{"formula": "Mg2ScV", "sg": "No. 47", "case": "spin polarization neglected", "xc": "PW91", "DOS near EF (about ±0.4 eV) [states/eV per atom]": 1.447, "ΔE with respect to the FM-initialized state [meV per V atom]": 389.6}
{"formula": "pyrophanite (MnTiO3)", "case": "-4.5% (0001) biaxial strain", "xc": "r²SCAN", "strain component in the direction normal to (0001) [%]": 4.144}
{"formula": "TaWMo2Si8", "sg": "No. 35", "case": "at 6 GPa", "xc": "PBEsol", "DOS near EF (about ±0.4 eV) [states/eV per atom]": 0.233}
{"formula": "FeCo2", "sg": "No. 187", "xc": "PBEsol", "DOS near EF (about ±0.2 eV) [states/eV per atom]": 1.507, "spin polarisation in the vicinity of the Fermi level [%]": 14.85, "maximum site-projected spin moment [Bohr magnetons]": 1.646}
{"formula": "ZrWN", "sg": "No. 8", "xc": "vdW-DF-C09", "average volume per atom [Å^3/atom]": 13.6}
{"formula": "TiAlO3", "sg": "R3c", "xc": "SevenNet-l3i5 (machine-learned potential)", "average volume per atom [Å^3/atom]": 9.7}
{"formula": "YLuO3", "sg": "P63/mmc", "xc": "PBEsol", "cell parameter a [angstrom]": 3.637, "lattice parameter c [angstrom]": 12.61, "volumetric mass density [g/cc]": 7.170, "average nearest-neighbor distance [angstrom]": 2.173, "minimum first-shell coordination distance d_min of Lu [angstrom]": 2.100, "distance from lutetium to the furthest atom in its first coordination sphere [angstrom]": 2.176}
{"formula": "SnSi6Ge7", "sg": "No. 5", "case": "-1% (100) biaxial strain", "xc": "PBEsol", "calculated VBM–CBM gap [eV]": 0.38}
{"formula": "RbCo2F5", "sg": "No. 74", "xc": "r²SCAN", "maximum site-projected spin moment [Bohr magnetons]": 2.750}
{"formula": "ZrHfSe4", "sg": "No. 65", "xc": "PET-OMAD-S (machine-learned potential)", "average volume per atom [Å^3/atom]": 25.5}
{"formula": "LuTaO4", "sg": "No. 115", "xc": "LDA", "remark": "doubtful", "reciprocal of the direction-averaged inverse hole effective mass [mₑ]": 1.280}
{"formula": "TiGeSi4N8", "sg": "No. 216", "xc": "GLLB-SC", "calculated lowest direct bandgap [eV]": 4.987}
{"formula": "Pb9TiO11", "sg": "P4", "case": "-2.25% biaxial strain in the (001) plane", "xc": "PBE+D3(BJ)", "average volume per atom [Å^3/atom]": 18.7}
{"formula": "ThCu2Sn2", "sg": "No. 129", "xc": "r²SCAN", "average volume per atom [Å^3/atom]": 20.8}
{"formula": "AgAu2N", "sg": "No. 123", "xc": "SevenNet-0 (machine-learned potential)", "average volume per atom [Å^3/atom]": 19.9}
{"formula": "RuCo2NiSi8", "sg": "No. 160", "case": "+2% (10-10) biaxial strain", "xc": "PBEsol", "calculated VBM–CBM gap [eV]": 0.00}
{"formula": "Ta4Si3Ge", "sg": "No. 47", "xc": "AM05", "DOS near EF (about ±0.2 eV) [states/eV per atom]": 0.415}
{"formula": "Mn6IrCoN2", "sg": "Fm-3m", "xc": "SevenNet-l3i5 (machine-learned potential)", "remark": "without LO-TO splitting", "ω_max(Γ) [cm^-1]": 625}
{"formula": "Mg3Pb5Se2Te6", "sg": "No. 8", "xc": "PBE0", "calculated lowest direct bandgap [eV]": 1.575}
{"formula": "ScAlO3", "sg": "No. 146", "case": "R3 ordered phase, 50% dissimilar pairs", "xc": "rigid-ion Morse (force field)", "B0 [GPa]": 236, "expt.": "ScAlO3 (orthorhombic perovskite, Pnma): bulk modulus = 232 GPa (298 K)"}
{"formula": "Hf3Si5C4Ge4", "sg": "No. 6", "xc": "PBEsol", "calculated VBM–CBM gap [eV]": 0.00}
{"formula": "MgZnO2", "sg": "No. 123", "xc": "PBEsol", "volumetric mass density [g/cc]": 4.734, "average nearest-neighbor distance [angstrom]": 2.047, "cell parameter a [angstrom]": 3.855, "lattice parameter c [angstrom]": 2.872, "average nearest-neighbor distance at the 4-coordinate Zn site [angstrom]": 1.928}
{"formula": "Ta3Ru2Rh2Co5", "sg": "No. 25", "case": "+1.5% (001) biaxial strain", "xc": "r²SCAN+rVV10", "DOS near EF (about ±0.4 eV) [states/eV per atom]": 0.882}
{"formula": "Sr2ZrRuO6", "sg": "P4/mmm", "case": "at 2 GPa", "xc": "PBE", "remark": "doubtful", "magnetization M [Bohr magnetons per atom]": 0.20}
{"formula": "TlInTi2S6", "sg": "Pmm2", "xc": "PET-OMat-S (machine-learned potential)", "remark": "doubtful: it relaxed to a cell whose proportions differ from the given one's by over 8%", "shear modulus (VRH average) [GPa]": 8.14, "isotropic Young's modulus in the Voigt–Reuss–Hill (VRH) scheme [GPa]": 19.87}
{"formula": "Ba2HfZrO6", "sg": "No. 123", "xc": "HSE06@PBE", "calculated lowest direct bandgap [eV]": 5.234}
{"formula": "In4P3As", "sg": "R-3m", "xc": "RPBE", "DOS near EF (about ±0.2 eV) [states/eV per atom]": 0.542}
{"formula": "PbCdSSe", "sg": "No. 160", "case": "(0001) plane strained biaxially by +3%, remaining dimensions unchanged", "xc": "LAK", "calculated lowest direct bandgap [eV]": 1.814}
{"formula": "MgSnZnO3", "sg": "No. 156", "xc": "PBEsol", "reciprocal of the direction-averaged inverse hole effective mass [mₑ]": 2.921}
{"formula": "HfZrTiSe6", "sg": "No. 146", "xc": "LDA", "remark": "doubtful: it includes the strain energy of another functional's geometry", "formation energy per atom [eV per atom]": -1.26}
{"formula": "In3GaSe4", "sg": "I422", "case": "-1.2% biaxial strain in the (110) plane", "xc": "PBEsol", "average volume per atom [Å^3/atom]": 25.0}
{"formula": "Zr3Si2", "sg": "No. 127", "xc": "PBE", "formation energy per atom [eV per atom]": -0.91, "expt.": "formation enthalpy = -385 kJ/mol (298 K)"}